Computed values

ScVO₈Se₂ (P2₁/c, No. 14), interstitial H (Hᵢ), in the growth that favours it most by r2SCAN with HSE06 band edges -> formation energy with Fermi level at valence band top (charge +1) -1.52 eV, formation energy with Fermi level at valence band top (charge 0) 0.52 eV, formation energy with Fermi level at valence band top (charge -1) 5.14 eV
WScN₃ (P2₁/m, No. 11), substitutional O impurity at the N site (O_N), site 2e at 0.21 0.25 0.61 by DFT-HSE06 -> transition level above valence band (+1/0) 2.13 eV, transition level below conduction band (+1/0) 0.45 eV
W₂La₂O₉ (100) (P1̄, No. 2), top layer O, then La, from the bulk band edges by DFT-r2SCAN -> ionization energy 6.65 eV
Sc₀.₂₅Lu₀.₇₅Ag₄ (I4/m, No. 87), random-alloy phase by DFT-r2SCAN -> mixing energy 0.9 meV/atom, interaction parameter 0.023 eV per shared site, density 10.36 g/cm³, volume above Vegard's law 0.0 %